With GGA-PBE, we obtain for monoclinic Si2GeO6 (C2, #5) (under biaxial strain of +1.5% in the (001) plane) a maximum distance from Si to its first-shell neighbors of 1.637 angstrom and a strain perpendicular to the (001) plane of -0.581 %. With GGA-PBEsol, we obtain for monoclinic CoNiGeSi (P21, #4) (under biaxial strain of -1.5% in the (010) plane) (remark: doubtful) a maximum distance from Si to its first-shell neighbors of 2.808 angstrom.